DFT results

r²SCAN+DMFT at 600 K with a fixed double counting, paramagnetic predicts that YFe2C2 (space group Fddd, #70) (double counting: fixed, bands: r2scan, kelvin: 600) has a band gap of the paramagnetic state from DMFT of 0.0 eV, a DMFT mass enhancement 1/Z of 1.22, a coefficient of the T-linear electronic heat capacity per formula unit in DMFT of 8.3 mJ/(mol K²), a maximum persistent local magnetic moment along one axis in the paramagnetic state (DMFT) of 0.15 μB and a maximum root-mean-square z component of the instantaneous local moment in DMFT of 1.70 μB.
r²SCAN+DMFT at 600 K, paramagnetic gives Na2NbSe3 (space group P63/mcm, #193) (double counting: following, kelvin: 600) a band gap of the paramagnetic state from DMFT of 0.0 eV, a maximum persistent local magnetic moment along one axis in the paramagnetic state (DMFT) of 0.67 μB and a maximum root-mean-square z component of the instantaneous local moment in DMFT of 1.71 μB.
r²SCAN+DMFT at 600 K with a fixed double counting, paramagnetic gives Mn18Be8AlSi27 (space group P4mm, #99) (double counting: fixed, bands: r2scan, kelvin: 600) a band gap of the paramagnetic state from DMFT of 0.0 eV, a DMFT mass enhancement 1/Z of 1.24, a coefficient of the T-linear electronic heat capacity per formula unit in DMFT of 36.4 mJ/(mol K²), a maximum persistent local magnetic moment along one axis in the paramagnetic state (DMFT) of 0.16 μB and a maximum root-mean-square z component of the instantaneous local moment in DMFT of 1.72 μB.
r²SCAN+DMFT at 300 K with a fixed double counting, paramagnetic gives Li5NbP3 (space group Imm2, #44) (double counting: fixed, bands: r2scan, kelvin: 300) a band gap of the paramagnetic state from DMFT of 0.0 eV, a DMFT mass enhancement 1/Z of 1.50, a coefficient of the T-linear electronic heat capacity per formula unit in DMFT of 14.1 mJ/(mol K²), a maximum persistent local magnetic moment along one axis in the paramagnetic state (DMFT) of 0.29 μB and a maximum root-mean-square z component of the instantaneous local moment in DMFT of 1.74 μB.
PBEsol+DMFT at 600 K with a fixed double counting, paramagnetic predicts that NbCr4Al7 (space group P4/mmm, #123) (double counting: fixed, bands: pbesol, kelvin: 600) has a band gap of the paramagnetic state from DMFT of 0.0 eV, a maximum persistent local magnetic moment along one axis in the paramagnetic state (DMFT) of 2.91 μB and a maximum root-mean-square z component of the instantaneous local moment in DMFT of 3.30 μB.
PBEsol+DMFT at 600 K with a fixed double counting, paramagnetic predicts that Co7Ni (space group Fm-3m, #225) (double counting: fixed, bands: pbesol, kelvin: 600) has a band gap of the paramagnetic state from DMFT of 0.0 eV, a DMFT mass enhancement 1/Z of 2.20, a coefficient of the T-linear electronic heat capacity per formula unit in DMFT of 123.9 mJ/(mol K²), a maximum persistent local magnetic moment along one axis in the paramagnetic state (DMFT) of 0.80 μB and a maximum root-mean-square z component of the instantaneous local moment in DMFT of 1.62 μB.
PBEsol+DMFT at 600 K with J = 0.43 eV and a fixed double counting, paramagnetic gives Nb2CoB2 (space group P4/mbm, #127) (j: 0.43, double counting: fixed, bands: pbesol, kelvin: 600) a band gap of the paramagnetic state from DMFT of 0.0 eV, a DMFT mass enhancement 1/Z of 1.70, a coefficient of the T-linear electronic heat capacity per formula unit in DMFT of 32.9 mJ/(mol K²), a maximum persistent local magnetic moment along one axis in the paramagnetic state (DMFT) of 0.65 μB and a maximum root-mean-square z component of the instantaneous local moment in DMFT of 1.69 μB.
PBEsol+DMFT at 600 K, paramagnetic predicts that Nb2VO3 (space group P4/mmm, #123) (double counting: following, bands: pbesol, kelvin: 600) has a band gap of the paramagnetic state from DMFT of 0.0 eV, a maximum persistent local magnetic moment along one axis in the paramagnetic state (DMFT) of 1.56 μB and a maximum root-mean-square z component of the instantaneous local moment in DMFT of 2.17 μB.
PBEsol+DMFT at 600 K with a fixed double counting, paramagnetic gives Fe4GeSi3 (space group R3, #146) (double counting: fixed, bands: pbesol, kelvin: 600) a band gap of the paramagnetic state from DMFT of 0.0 eV, a DMFT mass enhancement 1/Z of 1.65, a coefficient of the T-linear electronic heat capacity per formula unit in DMFT of 31.9 mJ/(mol K²), a maximum persistent local magnetic moment along one axis in the paramagnetic state (DMFT) of 0.49 μB and a maximum root-mean-square z component of the instantaneous local moment in DMFT of 1.71 μB.
PBEsol+DMFT at 600 K with U = 7.3 eV, J = 0.94 eV and a fixed double counting, paramagnetic predicts that CoPd5Pb2Bi2Se4 (space group C2) (u: 7.3, j: 0.94, double counting: fixed, bands: pbesol, kelvin: 600) has a band gap of the paramagnetic state from DMFT of 0.0 eV, a DMFT mass enhancement 1/Z of 1.90, a coefficient of the T-linear electronic heat capacity per formula unit in DMFT of 20.3 mJ/(mol K²), a maximum persistent local magnetic moment along one axis in the paramagnetic state (DMFT) of 0.92 μB and a maximum root-mean-square z component of the instantaneous local moment in DMFT of 1.57 μB.
PBEsol+DMFT at 600 K with a fixed double counting, paramagnetic gives LuScVFe3 (space group P213, #198) a band gap of the paramagnetic state from DMFT of 0.0 eV, a DMFT mass enhancement 1/Z of 1.97, a coefficient of the T-linear electronic heat capacity per formula unit in DMFT of 56.9 mJ/(mol K²), a maximum root-mean-square z component of the instantaneous local moment in DMFT of 2.05 μB and a maximum persistent local magnetic moment along one axis in the paramagnetic state (DMFT) of 0.91 μB.
r²SCAN+DMFT at 600 K with a fixed double counting, paramagnetic predicts that Mg5ZnTi4V2N12 (space group C2/m, #12) (double counting: fixed, bands: r2scan, kelvin: 600) has a band gap of the paramagnetic state from DMFT of 0.0 eV, a maximum persistent local magnetic moment along one axis in the paramagnetic state (DMFT) of 0.90 μB and a maximum root-mean-square z component of the instantaneous local moment in DMFT of 1.68 μB.
r²SCAN+DMFT at 600 K with a fixed double counting, paramagnetic predicts that Co3Ni (space group Fm-3m, #225) (double counting: fixed, bands: r2scan, kelvin: 600) has a band gap of the paramagnetic state from DMFT of 0.0 eV.
PBEsol+DMFT at 600 K with a fixed double counting, paramagnetic gives NbCr4Al8 (space group I4/mmm, #139) (double counting: fixed, bands: pbesol, kelvin: 600) a band gap of the paramagnetic state from DMFT of 0.0 eV, a DMFT mass enhancement 1/Z of 1.73, a coefficient of the T-linear electronic heat capacity per formula unit in DMFT of 45.1 mJ/(mol K²), a maximum persistent local magnetic moment along one axis in the paramagnetic state (DMFT) of 0.82 μB and a maximum root-mean-square z component of the instantaneous local moment in DMFT of 2.19 μB.
r²SCAN+DMFT at 600 K with a fixed double counting, paramagnetic gives Rh2FeIn (space group P4/mmm) (double counting: fixed, bands: r2scan, kelvin: 600) a band gap of the paramagnetic state from DMFT of 0.0 eV, a maximum persistent local magnetic moment along one axis in the paramagnetic state (DMFT) of 2.97 μB and a maximum root-mean-square z component of the instantaneous local moment in DMFT of 3.10 μB.
r²SCAN+DMFT at 600 K with a fixed double counting, paramagnetic gives Pd8Si (space group I4/mmm, #139) a band gap of the paramagnetic state from DMFT of 0.0 eV, a DMFT mass enhancement 1/Z of 1.09, a coefficient of the T-linear electronic heat capacity per formula unit in DMFT of 16.7 mJ/(mol K²), a maximum root-mean-square z component of the instantaneous local moment in DMFT of 0.66 μB and a maximum persistent local magnetic moment along one axis in the paramagnetic state (DMFT) of 0.05 μB.